Crystal & Symmetry & System & Method & Result \\
\hline
dibarium nitride & I4/mcm, No. 140 & - & r2SCAN+rVV10 & smallest principal plasma frequency ħω_p 1.64 eV; intermediate-to-maximum principal plasma frequency ratio 0.74; fraction of incident solar radiation absorbed by a flat surface 74 %; luminous transmittance in daylight (10 nm film) 53 %; localized surface plasmon resonance quality factor −ε$_1$/ε$_2$ at 1550 nm 0.00; spectral reflectance at 1550 nm 10 % \\
Ca$_3$Y$_2$C$_{10}$ & C2/m, No. 12 & - & DFT-r2SCAN & smallest principal plasma frequency ħω_p 2.62 eV; intermediate-to-maximum principal plasma frequency ratio 0.98; fraction of incident solar radiation absorbed by a flat surface 51 %; luminous transmittance in daylight (10 nm film) 91 %; localized surface plasmon resonance quality factor −ε$_1$/ε$_2$ at 633 nm 1.11; spectral reflectance at 633 nm 46 % \\
Sc$_2$NF$_2$ & P$\bar{3}$m1, No. 164 & - & DFT-r2SCAN & smallest principal plasma frequency ħω_p 0.37 eV; intermediate-to-maximum principal plasma frequency ratio 1; fraction of incident solar radiation absorbed by a flat surface 48 %; luminous transmittance in daylight (10 nm film) 73 %; localized surface plasmon resonance quality factor −ε$_1$/ε$_2$ at 633 nm 0.00; spectral reflectance at 633 nm 59 % \\
Na$_2$Zn$_{15}$Al$_2$ & R$\bar{3}$m, No. 166 & wavelength: 633, thickness: 10 & DFT-PBEsol & smallest principal plasma frequency ħω_p 5.07 eV; intermediate-to-maximum principal plasma frequency ratio 1; spectral reflectance at 633 nm 78 %; localized surface plasmon resonance quality factor −ε$_1$/ε$_2$ at 633 nm 0.89; lightness in CIE L*a*b* colour space 91; a* 0.00 \\
Ca$_4$ZrIr & P4/nmm, No. 129 & wavelength: 633, thickness: 10 & DFT-PBEsol & smallest principal plasma frequency ħω_p 1.69 eV; intermediate-to-maximum principal plasma frequency ratio 1; spectral reflectance at 633 nm 55 %; localized surface plasmon resonance quality factor −ε$_1$/ε$_2$ at 633 nm 0.66; lightness in CIE L*a*b* colour space 73; a* 4 \\
W4MoReO16F2 & C2/m & - & DFT-r2SCAN & smallest principal plasma frequency ħω_p 2.48 eV; intermediate-to-maximum principal plasma frequency ratio 0.99; fraction of incident solar radiation absorbed by a flat surface 54 %; luminous transmittance in daylight (200 nm film) 11 %; localized surface plasmon resonance quality factor −ε$_1$/ε$_2$ at 555 nm 0.00; spectral reflectance at 555 nm 9 % \\
Ba5Bi6O18 & R3m & - & DFT-r2SCAN & smallest principal plasma frequency ħω_p 0.08 eV; intermediate-to-maximum principal plasma frequency ratio 1; fraction of incident solar radiation absorbed by a flat surface 71 %; luminous transmittance in daylight (10 nm film) 81 %; localized surface plasmon resonance quality factor −ε$_1$/ε$_2$ at 633 nm 0.00; spectral reflectance at 633 nm 11 % \\
half-Heusler MgAuSn & F$\bar{4}$3m, No. 216 & wavelength: 633, thickness: 10 & DFT-PBEsol & smallest principal plasma frequency ħω_p 6.63 eV; intermediate-to-maximum principal plasma frequency ratio 1; spectral reflectance at 633 nm 30 %; width of the photon-energy interval showing hyperbolic behaviour 0.00 eV; reflectance difference between polarizations at 633 nm 0 points; a* minus b* in the CIE L*a*b* colour space 33 \\
NdTa$_2$O$_6$ & Pmma, No. 51 & - & DFT-r2SCAN & smallest principal plasma frequency ħω_p 2.15 eV; intermediate-to-maximum principal plasma frequency ratio 0.86; fraction of incident solar radiation absorbed by a flat surface 69 %; luminous transmittance in daylight (10 nm film) 93 %; localized surface plasmon resonance quality factor −ε$_1$/ε$_2$ at 633 nm 0.00; spectral reflectance at 633 nm 10 % \\
LiHf$_3$N$_4$ & Pm$\bar{3}$m, No. 221 & - & DFT-r2SCAN & smallest principal plasma frequency ħω_p 5.38 eV; intermediate-to-maximum principal plasma frequency ratio 1; fraction of incident solar radiation absorbed by a flat surface 46 %; luminous transmittance in daylight (200 nm film) 33 %; localized surface plasmon resonance quality factor −ε$_1$/ε$_2$ at 555 nm 0.00; spectral reflectance at 555 nm 8 % \\
3R-tantalum disulfide & R3m, No. 160 & - & DFT-r2SCAN & smallest principal plasma frequency ħω_p 0.59 eV; intermediate-to-maximum principal plasma frequency ratio 1; fraction of incident solar radiation absorbed by a flat surface 69 %; luminous transmittance in daylight (10 nm film) 72 %; localized surface plasmon resonance quality factor −ε$_1$/ε$_2$ at 633 nm 0.00; spectral reflectance at 633 nm 22 % \\
Ba$_7$Bi$_8$O$_{24}$ & R32, No. 155 & - & r2SCAN+rVV10 & smallest principal plasma frequency ħω_p 3.43 eV; intermediate-to-maximum principal plasma frequency ratio 1; fraction of incident solar radiation absorbed by a flat surface 55 %; luminous transmittance in daylight (10 nm film) 90 %; localized surface plasmon resonance quality factor −ε$_1$/ε$_2$ at 633 nm 0.00; spectral reflectance at 633 nm 2 % \\
Nd$_4$TaN$_5$ & C2/m, No. 12 & - & DFT-r2SCAN & smallest principal plasma frequency ħω_p 3.96 eV; intermediate-to-maximum principal plasma frequency ratio 0.91; fraction of incident solar radiation absorbed by a flat surface 52 %; luminous transmittance in daylight (200 nm film) 5 %; localized surface plasmon resonance quality factor −ε$_1$/ε$_2$ at 555 nm 0.00; spectral reflectance at 555 nm 16 % \\
Na4NbO4 & P2/c & - & DFT-r2SCAN & smallest principal plasma frequency ħω_p 0.02 eV; intermediate-to-maximum principal plasma frequency ratio 0.96; fraction of incident solar radiation absorbed by a flat surface 69 %; luminous transmittance in daylight (10 nm film) 93 %; localized surface plasmon resonance quality factor −ε$_1$/ε$_2$ at 633 nm 0.00; spectral reflectance at 633 nm 6 % \\
Ba15O14 & Fmmm & - & DFT-r2SCAN & smallest principal plasma frequency ħω_p 1.51 eV; intermediate-to-maximum principal plasma frequency ratio 0.59; fraction of incident solar radiation absorbed by a flat surface 84 %; localized surface plasmon resonance quality factor −ε$_1$/ε$_2$ at 1550 nm 1.93; spectral reflectance at 1550 nm 32 %; reflectance difference between polarizations at 1550 nm 81 points \\
Ca$_2$RhO$_4$ & Cmce, No. 64 & - & DFT-r2SCAN & smallest principal plasma frequency ħω_p 0.25 eV; intermediate-to-maximum principal plasma frequency ratio 1; fraction of incident solar radiation absorbed by a flat surface 72 %; luminous transmittance in daylight (10 nm film) 54 %; localized surface plasmon resonance quality factor −ε$_1$/ε$_2$ at 633 nm 0.00; spectral reflectance at 633 nm 25 % \\